ωB97M-V/SMD//B3LYP-D4 run on the first transition state in the aqueous cleavage of the Ge-Ge bond of GeH2(GeH3)-GeH3 (a cluster model of germanium) by H3PO4, 3 further explicit waters, etchant at 1 mol/L, direct path with no adduct; at this point: Ge-O forms, Ge-Ge breaks and H transfer finished: Ge-Ge Wiberg bond order (bond to the leaving group) = 0.07, intrinsic atomic orbital charge on the central Ge = 0.64 e, intrinsic atomic orbital charge on the leaving Ge = -0.39 e, Ge-O Wiberg bond order (forming bond) = 0.57
LAK on r²SCAN geometries run on a-InGaO (In:Ga = 1:5), metal with a share of the trapped electrons at an O vacancy (charge 0) (remark: such values missed their lab check, which had only other elements; a learned potential made the glass) finished: size of the quadrupole coupling C_Q of ¹¹⁵In (mean over 4 sites where that is In) = 236 MHz, size of the quadrupole coupling C_Q of ¹¹⁵In (lowest of 4 sites where that is In) = 199 MHz, size of the quadrupole coupling C_Q of ¹¹⁵In (highest of 4 sites where that is In) = 260 MHz, scatter (1σ) of the size of the quadrupole coupling C_Q of ¹¹⁵In (over 4 sites where that is In) = 28 MHz
HSE06 + one-dimensional multiphonon theory run on InGaZnO4 (P2/m), vacancy of In next to a vacancy of O, with its cations ordered, on the In site with 6 O neighbours at a mean 2.19 Å and the O site with 3 In + 1 Zn neighbours at a mean 2.12 Å, net spin 1 μB at charge 0 and 0 μB at charge -1 (remark: such values missed their lab check badly, and real capture can be far faster) finished: direct multiphonon capture cross-section at 300 K (electron capture at charge 0) = 3.5e-17 cm², direct multiphonon capture cross-section at 150 K (electron capture at charge 0) = 1.5e-17 cm², direct multiphonon capture cross-section at 450 K (electron capture at charge 0) = 5.9e-17 cm², direct multiphonon capture coefficient at 300 K (electron capture at charge 0) = 8.2e-10 cm³/s, activation energy of the capture cross-section near 300 K (electron capture at charge 0) = 0.04 eV
rev-vdW-DF2 run on the reaction WCl6* + Zn* → WCl5* + ZnCl* on W(110) (remark: this method puts whole depositions too far uphill) finished: reaction energy (each species adsorbed separately) = -3.44 eV
transition-state theory on ωB97M-V//r²SCAN+rVV10 run on a-Si₃N₄ surface bearing 4.3 NH₂ groups and 4.3 NH groups per nm², reaction N-H* + HfCp(NMe2)3 → N-Hf(C5H5)(NMe2)2* + HNMe2 (HfCp(NMe2)3 = (cyclopentadienyl)tris(dimethylamido)hafnium) at a full inhibitor layer of acetic acid (bound by AcOH + NH2* → C2H3O2* + NH3; 4.3 per nm²), less one molecule per cell,, A = 1.16 nm², P = 10 Pa (remark: not checked against measurements; its edge-sharing tetrahedra may be unusually reactive; one patch of a glass that a learned potential made; the slab has a lower form; with estimated vibrations) finished: Arrhenius activation energy of the reaction from the adsorbed state (250 °C) = 1.40 eV, log10 of the rate constant of the reaction from the adsorbed state in s⁻¹ (250 °C) = -3.1, log10 of the reverse rate constant in s⁻¹ (250 °C) = 4.9, log10 of the reaction probability per collision (250 °C) = -12.7
HSE06-D3(BJ)//r²SCAN+rVV10 run on Cu₂O(100) with 5.6×10¹⁴ cm⁻² bridging OH (copper native oxide model), reaction Hf(NMe2)4 → Hf(NMe2)3* + NMe2* (Hf(NMe2)4 = tetrakis(dimethylamido)hafnium) at a full inhibitor layer of 3-hexyne (bound by hexyne + H* → C6H11*; 2.8 per nm²), simulation cell cross-section 1.43 nm² (remark: not checked against measurements; a product has no bond to the surface, and might desorb; a surface atom is drawn up, over an unknown barrier) finished: reaction energy (from the separated reactants to the adsorbed products) = 1.23 eV
scalar-relativistic r²SCAN run on neutral Pd atom interacting with a neutral Ta atom in vacuum, lowest-lying state found, unrestricted orbitals finished: net number of unpaired spins (1.6 Å apart) = 3, net number of unpaired spins (1.8 Å apart) = 3, net number of unpaired spins (2 Å apart) = 3, net number of unpaired spins (2.2 Å apart) = 3
harmonic transition-state theory on r²SCAN+rVV10//rev-vdW-DF2 run on the reaction BH2OC(CF3)(CHC(CF3)(O))* → BHOC(CF3)(CHC(CF3)(O))* + H* on Rh(211) (remark: the same calculation in rev-vdW-DF2 missed its lab check on barriers; the slab's lower magnetic state isn't used) finished: log10 of the forward rate constant in s⁻¹ (200 °C) = 10.9, log10 of the forward rate constant in s⁻¹ (300 °C) = 11.4, log10 of the forward rate constant in s⁻¹ (400 °C) = 11.7, log10 of the backward rate constant in s⁻¹ (300 °C, per site at unit coverages) = 7.5, log10 of the reaction probability per collision from the gas (300 °C) = 0.0
PBEsol ΔSCF on r²SCAN+rVV10 geometries run on dried amorphous SiO2, with strained, exposed Si and 1.4 free OH per nm², surface Si atom (bonded to 3 O, and to Cl of the adsorbate; 1.2 Å below the adsorbate-free surface's top heavy atom) beside reacted AlCl3 (split into AlCl2 (on O) and Cl (on Si)), coverage 0.69 per nm² (remark: its lab check passed, but had no case like this; one small patch, and a learned potential made the glass; the surface is metastable, as it has a lower form; other products may be lower) finished: core-level Si 2p3/2 binding energy (from the vacuum level of the adsorbate-free surface, calibrated to one measured line) = 108.82 eV, core-level Si 2p3/2 binding-energy shift (relative to the substrate's own line) = 0.25 eV
r²SCAN+rVV10//rev-vdW-DF2 run on the reaction Al(CH3CH(CH2)CH3)Br2* → Al(CH3CH(CH2)CH3)Br* + Br* on Al-terminated Al3Ti(110) (remark: this method puts whole depositions too far uphill) finished: reaction energy (each species adsorbed separately) = 0.12 eV
r²SCAN run on symmetric Σ9(114) grain boundary with tilt axis [11̄0] in FCC Ir (remark: a lower structure may exist) finished: shortest Ir-Ir distance = 2.56 Å
r²SCAN run on Nb₄N₃ (I4/mmm), Co-on-N substitution, most stable of the symmetry-inequivalent sites (remark: not checked against measurements) finished: solution energy (against bulk Co and N2) = 5.38 eV
ωB97M-V/SMD//B3LYP-D4 with 12 explicit outer waters and a learned potential's vibrations run on aqueous conversion of [BiF3(H2O)4] (capped trigonal prismatic, singlet) to [BiF3(H2O)3] (octahedral, singlet), balancing H2O in the liquid state (remark: not checked against measurements; unsure by about 10 kJ/mol) finished: standard Gibbs energy change at 25 °C = 10.0 kJ/mol
HSE06 on r²SCAN geometries run on a-InGaO (In:Ga = 1:2), O atom (bonded to 1 In and 2 Ga; 3.08 Å from the defect) at interstitial H (charge -1; as a hydroxyl; nearest metals Ga at 2.3 Å, Ga at 2.6 Å, Ga at 2.7 Å, In at 2.8 Å and Ga at 3.1 Å) (remark: such values missed their lab check; a learned potential made the glass; metals trap two of the electrons, and in HSE06 such forms are almost never as stable as charge +1; includes a lasting rearrangement of the glass) finished: quadrupole coupling C_Q of ¹⁷O = 5.34 MHz
LDA run on tetragonal P42/nmc ZrO₂ with Ga and Nb substituting 6.25% and 6.25% of the cations, respectively, stress-free, Zr₂₈Ga₂Nb₂O₆₄ SQS supercell, one configuration (remark: the same calculation in r2SCAN+rVV10 missed its lab check) finished: energy relative to the polar Pca21 phase = -8.5 meV per formula unit
LAK on r²SCAN geometries run on amorphous oxide with a metal composition of In:Ga:Zn = 5:1:6, O atom (bonded to 2 In and 1 Ga; 3.07 Å from the defect) at an O vacancy holding one H (charge -1; as H on metal; the missing O was bonded to 4 In; nearest metals In at 1.7 Å, In at 2.2 Å, In at 2.3 Å, In at 2.6 Å and In at 3.7 Å) (remark: such values missed their lab check; a learned potential made the glass; it may ionize in a larger cell; metals trap two of the electrons, and in HSE06 such forms are almost never as stable as charge +1) finished: quadrupole coupling C_Q of ¹⁷O = 2.37 MHz
ωB97X-D3(BJ) run on gaseous ZnEt(OEt)⁻, doublet, anion of: ethoxo(ethyl)zinc (remark: the ion is at best metastable) finished: Hirshfeld charge on the Zn atom = 0.05 e, Hirshfeld charge on the ethyl ligand = -0.45 e, Hirshfeld charge on the ethoxo ligand = -0.60 e, Hirshfeld spin population on the Zn atom = 0.68, Hirshfeld spin population on the ethyl ligand = 0.18, Hirshfeld spin population on the ethoxo ligand = 0.14
ωB97M-V/SMD//B3LYP-D4 run on oxidation of the Si–Ge bond in the SiGe cluster model SiH₂(GeH₃)-GeH₃ by ClO⁻ in water, stepwise oxidative pathway, 1 M etchant, 3 added explicit waters (remark: this method missed its lab check; the change with temperature is unreliable; ωB97M-V's barriers for Ge and SiGe are far above those from measured etch rates) finished: Gibbs energy barrier at 80 °C (largest rise from the reactants or any minimum reached first) = 70.2 kJ/mol, log10 of the Eyring rate per bond in s⁻¹ (80 °C, 1 mol/L of etchant) = 2.5
B2GP-PLYP-D3(BJ)//ωB97X-D3(BJ) run on the gas-phase dissociative ionization e⁻ + CrF → Cr + F⁺ + 2 e⁻ (remark: not checked against measurements) finished: thermochemical threshold energy at 0 K = 22.20 eV
harmonic transition-state theory on r²SCAN+rVV10//rev-vdW-DF2 run on elementary step AlH(CH₃)Cl* → AlH(CH₃)* + Cl* at the Al/Ir-terminated (110) surface of IrAl (remark: the same calculation in rev-vdW-DF2 missed its lab check on barriers; a bond is so stretched that an adsorbate may be little more than its pieces) finished: log10 of the forward rate constant in s⁻¹ (200 °C) = 10.6, log10 of the forward rate constant in s⁻¹ (300 °C) = 10.9, log10 of the forward rate constant in s⁻¹ (400 °C) = 11.2, log10 of the backward rate constant in s⁻¹ (300 °C, per site at unit coverages) = 11.6
scalar-relativistic ωB97M-V run on neutral Si atom interacting with a neutral Ti atom in vacuum, lowest-energy state found, with respect to the isolated atoms (remark: not checked against measurements) finished: interaction energy (0.45 Å apart) = 923.4 eV, interaction energy (0.5 Å apart) = 685.8 eV, interaction energy (0.6 Å apart) = 409.4 eV, interaction energy (0.7 Å apart) = 265.6 eV, interaction energy (0.8 Å apart) = 176.5 eV, interaction energy (0.9 Å apart) = 113.2 eV
r²SCAN + a Boltzmann size-effect model run on half-Heusler MgPdSb, single-crystalline, (111) top surface, in-plane current with I ⟂ [101̄], specularity parameter p = 0 at all surfaces (remark: not checked against measurements; its bulk resistivity comes from a calculation that missed its lab check) finished: square-wire resistivity at 295 K (5 nm wide) = 32.6 μΩ cm, square-wire resistivity at 295 K (10 nm wide) = 21.2 μΩ cm, square-wire resistivity at 295 K (20 nm wide) = 15.5 μΩ cm
r²SCAN on HSE06 geometries run on rutile GeO₂ (P4₂/mnm), Ge monovacancy complexed with a F-on-O substitution, charge -2, spin 1/2, about Cs symmetry, nucleus: Ge with 6 O at 1.86 to 1.91 Å, 1.91 Å from the atom with the most spin (remark: the isotropic part lacks core polarization) finished: isotropic ⁷³Ge hyperfine coupling a = 11.1 MHz, axial ⁷³Ge hyperfine coupling b (A∥ = a + 2b) = 0.29 MHz
r²SCAN+SOC + Boltzmann transport with a constant mean free path run on h-ZrRuP (P6̄2m), r²SCAN geometry (remark: the same calculation in r2SCAN missed its lab check; so anisotropic that a polycrystal's value can lie far from the mean) finished: apparent carrier density from the size of the mean Hall coefficient at 295 K = 0.915 ×10²² cm⁻³, Hall mobility at 295 K per nm of mean free path = 4.21 cm²/(V s)
ωB97M-V/SMD//B3LYP-D4 run on oxidative attack of H₂O₂ on the Si–Ge bond of the SiF₃–GeH₃ cluster model of SiGe in water, stepwise oxidative pathway, 1 M etchant, 3 added explicit waters (remark: this method missed its lab check; ωB97M-V's barriers for Ge and SiGe are far above those from measured etch rates) finished: gas-phase electronic part of the Gibbs energy barrier at 25 °C = -12.1 kJ/mol, continuum solvation part of the Gibbs energy barrier at 25 °C = 19.0 kJ/mol, zero-point part of the Gibbs energy barrier at 25 °C = 0.5 kJ/mol, thermal enthalpy part of the Gibbs energy barrier at 25 °C = -1.5 kJ/mol, entropic (-TΔS) part of the Gibbs energy barrier at 25 °C = 56.2 kJ/mol
ωB97X-D3(BJ) run on transition state of the gas-phase ligand exchange Rh(hfac)(CO)2 + AlH3 → RhH(CO)2 + AlH2(hfac), singlet path, step 2 of 2; hfac: hexafluoroacetylacetonate finished: Al-O distance (bond that the reaction forms) = 1.87 Å, Al-O Mayer bond order (bond that the reaction forms) = 0.78
r²SCAN+rVV10 run on SiMe3Cl adsorbed on aminated monoclinic HfO2(001), with 3.8 bridging NH2 and 3.8 bridging OH per nm², molecularly adsorbed at 0.95 per nm² (remark: the surface is metastable, as it has a lower form; at best metastable, as a reacted form is lower in r2SCAN+rVV10) finished: net Bader charge on the adsorbate = -0.01 e, vacuum level shift on adsorption = -0.43 eV
GGA-PBEsol run on fcc Ir(111) / ~10 Å melt-quenched Ta₂N / fcc Ir(111) junction, most stable of 3 small samples, bottom-up order, parallel close-packed rows, the two leads twinned (remark: the same calculation in r2SCAN missed its lab check; a learned potential made the glass) finished: rigid work of separation (at the weakest rigid cut) = 4.15 J/m², relaxed work of separation (at the weakest rigid cut) = 3.95 J/m², rigid work of separation (between the lower Ir and the Ta2N) = 6.70 J/m², rigid work of separation (between the Ta2N and the upper Ir) = 6.43 J/m²
RPBE//rev-vdW-DF2 run on adsorbed CH₂ on Mo(111) (remark: the same calculation in rev-vdW-DF2 missed its lab check) finished: formation energy (against CH4(g) and H2(g)) = 0.90 eV
r²SCAN run on AlN (P6₃mc), ordered alloy with boron at a site fraction x = 1/8 on the aluminum sublattice, wurtzite-type, uncharged Al₇BN₈ cell in space group P3m1, [0001] tensile loading with all other stresses relaxed to zero finished: transverse strain (perpendicular to the load and to [2-1-10], at 8.8% tensile strain) = -1.3 %
r²SCAN run on amorphous oxide with a metal composition of In:Ga:Zn = 3:1:2, O atom (bonded to 1 In and 2 Zn; 3.86 Å from the defect) at interstitial H (charge -1; as H on metal; nearest metals In at 1.8 Å, Ga at 2.2 Å, Zn at 2.3 Å, In at 3.1 Å and In at 3.3 Å) (remark: such values missed their lab check; a learned potential made the glass; usually not the lowest form at this charge) finished: quadrupole coupling C_Q of ¹⁷O = 3.08 MHz, field-gradient asymmetry η = 0.35
detailed balance with unit sticking on rev-vdW-DF2 run on CH3CH2CH3 adsorbed on Si-terminated NbSi2(10-12) (remark: this method missed its lab check on binding energies) finished: log10 of the desorption rate constant in s⁻¹ (200 °C) = 12.1, log10 of the desorption rate constant in s⁻¹ (300 °C) = 12.5, log10 of the desorption rate constant in s⁻¹ (400 °C) = 12.8